YFeIrSi2 (space group I-4m2) by DFT (r2SCAN) -> nearest neighbours (Fe–Si) 2.34 Å, nearest neighbours (Ir–Si) 2.34 Å, nearest neighbours (Y–Si) 3.10 Å
ordered CsI₀.₅Br₃.₅ (space group I4/mmm, #139) by r2SCAN+rVV10 -> computed band gap 1.82 eV
Mg5In6Ga (space group Immm) by DFT (r2SCAN) -> permittivity at 633 nm (ε1) -37, permittivity at 633 nm (ε2) 23
Mo₂NiPt₈ (space group C2/m, #12) by DFT (r2SCAN) -> mean Bader basin volume (Mo) 12.2 Å³, mean Bader basin volume (Ni) 10.4 Å³, mean Bader basin volume (Pt) 16.2 Å³
Ba₈Ag₂As (space group Cm, #8) by DFT (r2SCAN) -> magnetisation 0.013 T, spin polarisation at Fermi level -13 %
Sc2Ir5Sb (space group Pbam), 121Sb Mössbauer spectrum by DFT (r2SCAN) -> isomer shift against InSb (Sb) 3.29 mm/s, quadrupole coupling (Sb) 3.70 mm/s, field gradient Vzz (Sb) -8.44 ×10²¹ V/m², field gradient's asymmetry (Sb) 0.61
KCd₂AtO₆ (space group R3, #146) by DFT (r2SCAN) -> electrons per atom (filled shells, K 3p) 6.0, band centre from the valence band top (filled shells, K 3p) -10.92 eV, electrons per atom (filled shells, Cd 4d) 9.9, band centre from the valence band top (filled shells, Cd 4d) -6.29 eV, electrons per atom (filled shells, At 6p) 1.6, band centre from the valence band top (filled shells, At 6p) -5.12 eV
ErRhIn (space group P6̄2m, #189) by DFT (r2SCAN) -> elastic constant (C11) 151 GPa, elastic constant (C12) 100 GPa, elastic constant (C13) 93.9 GPa, elastic constant (C33) 127 GPa, elastic constant (C44) 46.9 GPa
sarcopside-type Co₃(PO₄)₂ (space group P2₁/c, #14) by r2SCAN+U -> Curie Weiss temperature -34 K [experiment: Curie-Weiss temperature -20 K (magnetic susceptibility)]
EuAu₂Al₂ (space group P4/nmm, #129) by DFT (r2SCAN) -> sizes of spin moments (with spin-orbit coupling, Eu) 6.77 μB
Pa₃N₄Se (space group P4/mmm, #123) by DFT (r2SCAN) -> electrons per atom (filled shells, Se 4p) 4.5, band centre from the Fermi level (filled shells, Se 4p) -3.74 eV
Ca₃Ag₃Zn₈ (space group Immm, #71) by DFT (r2SCAN) -> interband ε2 (3 eV) 6.4, interband ε2 (5 eV) 4.3